hafnia (HfO₂) (Pca2₁), substitutional C impurity at the O site (C_O), on the O site with 4 Hf neighbours at a mean 2.18 Å, net spin 0 μB at charge +2 and 1 μB at charge +1, in a metastable form at charge +2; DFT-r2SCAN (remark: such energies were too low in their lab check); vertical emission energy for radiative electron capture at charge state +2: 1.76 eV; optical ionization energy (vertical) for electron detrapping from charge +1: 4.33 eV; Eem for hole capture at q = +1 (vertical, if radiative): 0.61 eV; vertical optical ionization energy, hole to the valence band, initial charge state +2: 3.18 eV
beta-Si3N4 (P63/m), C on Si's site next to C on Si's site, net spin 1 μB at charge +1 and 0 μB at charge 0, in a metastable form at charge 0; DFT-HSE06 (remark: the pair isn't bound at some charges; such energies were too low in their lab check); vertical emission energy for radiative electron capture at charge state +1: 3.32 eV; optical ionization energy (vertical) for electron detrapping from charge 0: 5.30 eV; Eem for hole capture at q = 0 (vertical, if radiative): 0.47 eV; vertical optical ionization energy, hole to the valence band, initial charge state +1: 2.45 eV
gallium arsenide (GaAs), vacancy–Si defect pair (V_Ga–Si_As), net spin 1 μB at charge -1 and 0 μB at charge -2; HISS (remark: one charge is never the lowest (negative U); such values missed their lab check); vertical emission energy for radiative electron capture at charge state -1: 0.75 eV; optical ionization energy (vertical) for electron detrapping from charge -2: 1.30 eV; Eem for hole capture at q = -2 (vertical, if radiative): 0.42 eV; vertical optical ionization energy, hole to the valence band, initial charge state -1: 0.97 eV
HZO (HfZrO₄) (Pc), substitutional Si impurity at the Hf site (Si_Hf), net spin 1 μB at charge +1 and 0 μB at charge 0; DD-r2SCAN (remark: it has rearranged away from the named sites; such values missed their lab check); vertical emission energy for radiative electron capture at charge state +1: 3.28 eV